Simulation summary

Crystal & Symmetry & System & Functional & Result & lab value \\
\hline
15R-ZnS & R3m & +0.8% biaxial strain in the (0001) plane & HSE06 & calculated minimum vertical band gap 3.416 eV & ZnS (sphalerite, F-43m): band gap = 3.8 eV (p-type) \\
ZnSc₂GeN₄ & I-4 & - & HSE06 & ΔEf -1.0 eV per atom & - \\
Pt₂S₂ClF₃ & P1 & - & r²SCAN+rVV10 & calculated minimum vertical band gap 2.299 eV & - \\
Rh2CuAl5 & Pm & - & BEEF-vdW & ΔEf -0.5 eV per atom & - \\
LiYS2 & P4/mmm & - & SCAN0 & calculated energy gap 2.2 eV & - \\
NbRbS₂ & P-6m2 & - & HSE03 & calculated minimum vertical band gap 1.409 eV & - \\
GaZnTi₂ & I4/mmm & - & MACE-MPA-0 (machine-learned potential) & mean atomic volume 16 Å3/atom & - \\
Li2TlPO4 & I-42m & -1.5% uniaxial strain along [100] & r2SCAN & strain energy per atom 0.360 meV atom⁻¹; longitudinal stress in uniaxial tension (+) or compression (−) -0.612 GPa & - \\
Ti4GaC2P & P-6m2 & - & BLYP & calculated energy gap 0.0 eV & - \\
Ta₂YScO₈ & P2 & - & r2SCAN & mean atomic volume 12 Å3/atom & - \\
chalcopyrite ZnGeAs2 & I-42d & -1% uniaxial strain along [100] & HSE06 & lowest zone-center optical phonon frequency (negative if imaginary) 73.73 cm-1 & - \\
Ti₂VSiC₄ & P3m1 & at the lattice parameters of TaTi₂SiC₄ & PBEsol & lowest zone-center optical phonon frequency (negative if imaginary) 99.40 cm-1 & - \\
AlBN₂ & Cm & - & DSH & calculated minimum vertical band gap 5.521 eV & - \\
Bi₂Sr₂RbK & P4mm & - & r²SCAN+D4 & ΔE_mix vs. P4/nmm RbSrBi and P4/nmm KSrBi 1.262 meV atom⁻¹ & - \\
SnSi₂Ge₃N₈ & Pm & - & PET-OMAD-S+D3(BJ) (machine-learned potential) & mean atomic volume 12 Å3/atom & - \\
Mn₂YSi₂ & Fmmm & - & PBEsol+DMFT & maximum long-time d-shell magnetic moment in the paramagnetic phase 2.107 μB; max. d-shell μ_inst 2.716 μB & - \\